DFT (PBE) gives Ta$_{2}$TiC$_{3}$ [Immm, orthorhombic] (-1% (010) biaxial strain) a largest Ti–ligand distance in the first coordination shell of 2.226 Å and a strain along the (010) plane normal of 0.334 %.
DFT (r2SCAN) gives HfTi$_{2}$SiO$_{8}$ [Pmmm, orthorhombic] (P = 5 GPa) a largest Ti–ligand distance in the first coordination shell of 2.058 Å and a volume change of -1.956 %.